Ba2NbN3(001) surface (space group C2/c, monoclinic), slab thickness = 19.7 Å / HSE06 / avg. NN distance rNN: 2.182 Å / slab thickness between the outermost nuclei: 18.21 Å / shortest interatomic distance: 1.849 Å
Sb2Se2Te (space group R3m), Zn substituting for Sb (next to 3 Se and 3 Te), 1 in 14 / HSE06+D3(BJ) / calculated largest Eg near the Fermi energy: 0.524 eV / calculated occupied-unoccupied gap: 0.000 eV
Al2TaNbO8 (space group Cm, monoclinic), v(O)[0] defect (site 6 of 8), supercell of 36 atoms / DD-RSH-CAM / calculated largest Eg near the Fermi energy: 3.459 eV / calculated occupied-unoccupied gap: 3.357 eV / total magnetic moment per cell: 2 Bohr magnetons / largest single-site spin moment (m_max): 0.556 Bohr magnetons
Al3NP2 (space group P63mc, hexagonal), v(Al)[0] defect (next to 4 P), supercell of 48 atoms / r2SCAN+D3(BJ)-ATM (remark: doubtful) / total magnetic moment per cell: 0.188 Bohr magnetons / largest single-site spin moment (m_max): 0.031 Bohr magnetons
NaLiPbGeCl6 (space group R3) / HSE06 / calculated E_gap: 4.7 eV
Ta2VFe(110) surface (space group Fm-3m, cubic), slab thickness = 6.5 Å / HISS (remark: doubtful: it includes the strain energy of another functional's geometry) / surface energy γ: 3.0 J/m²
MoRu3Si2, thin (110)-oriented layer, thickness ≈ 8 Å, indices referred to the ordered cell, Pt substituted for the outermost Ru / MS1 / DOS within ~0.2 eV of EF: 0.533 states/eV per atom
Ba2RuFeO6 (space group Fm-3m), Os substituting for Fe, 1 in 4 / v2-sregTM (remark: not the ground state; doubtful) / DOS within ~0.4 eV of EF: 0.341 states/eV per atom / DOS spin polarization near EF: -13.54 % / total magnetic moment per cell: 22.41 Bohr magnetons / largest single-site spin moment (m_max): 3.812 Bohr magnetons